## otherwise H-covered Ge(001) with a (2×1) reconstruction, reaction AsH2C(CH3)3(g) → AsHC(CH3)3* + H* (dissociative adsorption; AsHC(CH3)3 goes to the Ge atom and H to the Sn atom) at the two atoms of one dimer (bare Ge and bare Sn), periodic surface cell, 2.56 nm²
rev-vdW-DF2//r2SCAN+rVV10 results
remark: r2SCAN+rVV10 missed its lab check on barriers
activation barrier (from the adsorbed state): 0.82 eV
transition-state energy (relative to the separated reactants): -0.26 eV
reverse barrier: 0.98 eV

## (101) surface of α-cristobalite SiO2 with a single-silanol density of 4.9 nm⁻², etch step (*O)3Si(CH3) + CF3(g) → (*O)3Si(CH2•) + CHF3(g) (CF3• taking H), supercell cross-section 1.63 nm²
RPBE//r2SCAN+rVV10 results
remark: r2SCAN+rVV10 missed its lab check on barriers; a barrierless path may exist; semilocal DFT tends to lower or remove radicals' barriers
activation barrier (from the adsorbed state): 0.46 eV
transition-state energy (relative to the separated reactants): 0.62 eV
reverse barrier (from the adsorbed products): 0.55 eV
overall barrier (largest rise from any state to a later one, desorption included): 0.62 eV

## hydroxylated α-Al2O3(0001) surface (15.3 bridging OH nm⁻²), reaction O-H* + Sb(OEt)3 → O-Sb(OEt)2* + EtOH (first ligand exchange), periodic surface cell, 1.37 nm²
ωB97M-V//r2SCAN+rVV10 results
remark: r2SCAN+rVV10 missed its lab check on barriers
activation barrier (from the adsorbed state): 0.81 eV
transition-state energy (relative to the separated reactants): -0.49 eV
reverse barrier (from the adsorbed products): 0.05 eV
overall barrier (largest rise from any state to a later one, desorption included): 0.81 eV

## otherwise H-covered Ge(001) with a (2×1) reconstruction, reaction SiH2Br2(g) → SiH2Br* + Br* (dissociative adsorption) at the two atoms of one dimer (bare Ge and bare Ge), periodic surface cell, 2.56 nm²
rev-vdW-DF2//r2SCAN+rVV10 results
remark: r2SCAN+rVV10 missed its lab check on barriers; a barrierless path may exist
activation barrier (from the adsorbed state): 0.26 eV
transition-state energy (relative to the separated reactants): -0.18 eV
reverse barrier: 1.28 eV
overall barrier (largest rise from any state to a later one): 0.26 eV